Simulation summary

HfPt2S3Se3, N dopant on a S site (site 2 of 3) in a sheet, on 1 of 9 sublattice sites
functional: HSE12s
computed widest DOS gap near the Fermi level EF: 1.079 eV
computed E_LUMO − E_HOMO: 1.079 eV
total magnetization of the cell: 1 μB
highest spin magnetic moment among all atomic sites: 0.778 μB

SrSc2In3 (P4/mmm)
functional: GGA-PBEsol
electronic DOS in a window of about ±0.4 eV centered on the Fermi energy: 0.718 states/eV per atom

ZnTe (R-3m)
functional: r2SCAN+D3(BJ)
directionally averaged hole effective mass (harmonic mean): 0.359 m₀
lab value: ZnTe (phase not stated): hole mass 0.6 m_e (300 K, zincblende and wurtzite not distinguished)

Ba3Fe2ZnO9 (P-3m1), Sr dopant on a Ba site (site 1 of 2), on 1 of 6 sublattice sites
functional: r²SCAN
remark: doubtful: two programs disagree under PBEsol
substitution energy: -0.3 eV

Ba2Ti2O5 (P4/mmm), neutral Ba vacancy (8-fold site), 36-atom cell
functional: HSE03
electronic DOS in a window of about ±0.4 eV centered on the Fermi energy: 0.315 states/eV per atom

Ti5NbCo6 (Immm), (010)-oriented surface, 9.7 Å thick film
functional: r2SCAN+rVV10
electronic DOS in a window of about ±0.2 eV centered on the Fermi energy: 0.817 states/eV per atom

Ag5Al6 (C2/m), (001)-oriented surface, 13.3 Å thick film
functional: GGA-PBEsol
remark: doubtful
electronic DOS in a window of about ±0.2 eV centered on the Fermi energy: 0.379 states/eV per atom

AsP (R-3m), isolated sheet, number of layers: 3
functional: r2SCAN+D3(BJ)
avg. NN distance rNN: 2.380 Å
geometric thickness (center to center of the outermost atoms): 8.923 Å
average spacing between neighboring layers: 3.826 Å

La2NSeF (C2/m), (110)-oriented surface, 7.6 Å thick film
functional: r²SCAN
remark: doubtful: the cells may differ in a second way, such as a distortion that only some of them made, so their differences needn't come from the stated change
surface energy γ: 1.1 J m-2

Nb2IrPdSi2 (Pmc21), Ge substituting for Si (site 1 of 2), 1 in 8
functional: GGA-PBEsol
substitution energy: 0.8 eV

Al2NP (P3m1), Se dopant on a P site (site 2 of 2), on 1 of 8 sublattice sites
functional: r²SCAN
length of lattice vector a: 3.488 Å
unit-cell edge length c: 11.45 Å
⟨dNN⟩ (dopant site, 4-fold coordination): 2.427 Å
atomic volume change ΔΩ/Ω0: 0.424 %

Ba2PtAuAl4 (Amm2), (010)-oriented surface, 6.4 Å thick film
functional: r²SCAN
work function: 2.5 eV

A15 Mo, (001)-oriented surface, 5.6 Å thick film
functional: HSE
computed band gap Eg: 0.0 eV
lab value: bulk Mo (Im-3m): band gap 0 eV (a metal, no gap)

V3S4 (P63/m)
functional: LAK
electronic DOS in a window of about ±0.4 eV centered on the Fermi energy: 0.479 states/eV per atom

Li2VF6 (P42/mnm), Pb dopant on a Li site, on 1 of 8 sublattice sites
functional: GGA-PBEsol
total magnetization of the cell: 5 μB
highest spin magnetic moment among all atomic sites: 1.097 μB

AgAu3In (C2/c)
functional: vdW-DF-cx
cell volume per atom: 18 Å3/atom

Ba2HgO2Br2 (C2/m), (010)-oriented surface, 8.5 Å thick film
functional: GGA-PBEsol
conduction band minimum below the vacuum level: 2.0 eV

NbIrNiZn (I-4m2), Pt substituting for Ni, 1 in 8
functional: mBEEF
remark: doubtful: the average over energy may be far from the value at the Fermi level itself, and can even change the other way
electronic DOS in a window of about ±0.4 eV centered on the Fermi energy: 0.514 states/eV per atom

Fe3B2 (Immm)
functional: PBEsol+DMFT
largest local d moment surviving at long times in the paramagnet: 0.916 μB
maximum instantaneous local moment of a d shell: 1.945 μB
mass enhancement factor: 2.341

Au7Zn2Ga2 (Imm2), (010) surface, 6.2 Å film
functional: HSE
computed band gap Eg: 0.0 eV

Au7AgIn6Sn2 (Pmm2), Bi dopant on a Sn site (next to 2 Ag and 5 Au), on 1 of 4 sublattice sites
functional: r2SCAN+SOC
remark: doubtful: it includes the strain energy of another functional's geometry
substitution energy: 0.4 eV

MoRh2Zn (P4/mmm), (110) surface, 7.9 Å film
functional: HSE
computed band gap Eg: 0.0 eV

Fe5CoPd2Pt2 (Pmm2)
functional: GGA-PBEsol
E_form: -0.1 eV per atom

In2V2O7 (C2/m)
functional: PET-OMat-S (machine-learned potential)
remark: without LO-TO splitting
top zone-centre optical mode: 751 cm⁻¹